DFT results

Al3BC (space group P63/mmc) was studied in HSE06, where its theoretical smallest valence-to-conduction band separation at the same k-point equals 2.34 eV. Within a search for surface states (r²SCAN+rVV10), Cd4Te3Se (space group Pmm2) (remark: may differ on a face or cut of like energy) is found to have a theoretical extension of empty surface states into the gap from the conduction band edge of 0.00 eV, a theoretical energy by which filled surface states extend into the bandgap of 0.00 eV and a theoretical part of the energy gap E_g taken up by surface states of 0.00 eV. Within GW (G₀W₀@r²SCAN), Bi4As2S3 (space group P-3m1) (start: r²SCAN) is found to have a theoretical band gap E_g of 0.88 eV. Mn2FeZnN (space group P4/mmm) was studied in r2SCAN, where its bulk modulus equals 144 GPa.